## CsRbH2S2 (Pm, #6), +1.5% isotropic strain within the (100) plane
PET-OMat-S (machine-learned potential) results
energy relative to the unstrained cell: 0.766 meV/atom
mean in-plane stress, positive in tension: 0.271 GPa

## MgLa2GeO6 (R-3), +1% uniaxial strain along [11-20]
PET-OMAD-S (machine-learned potential) results
energy relative to the unstrained cell: 0.475 meV/atom
uniaxial stress, positive in tension: 0.688 GPa